{"formula": "Li6NAs", "sg": "P-6m2", "xc": "PET-OMat-S (machine-learned potential)", "V/N [Å³/atom]": 12.5}
{"formula": "CdHgMn2", "sg": "Fm-3m", "case": "uniaxial strain ∥ [111]: +1.2%", "xc": "PBE", "V/N [Å³/atom]": 18.0}